1. tetragonal AgCuIn2Se4 [I-4], +4.5% [001]/[100] shear strain: DFT (LDA) energy relative to the unstrained cell 4.243 meV/atom, shear stress 1.217 GPa
2. tetragonal Pd5AuIn2 [I4/mmm]: optB88-vdW (remark: doubtful: the average over energy may be far from the value at the Fermi level itself, and can even change the other way) density of states within about 0.2 eV of the Fermi level 0.521 states/eV per atom
3. orthorhombic ZrTaAu8 [Cmmm]: DFT-PBEsol bulk modulus 170 GPa
4. rhombohedral Ge3C [R-3m]: DFT-r2SCAN elastic Debye temperature 437.5 K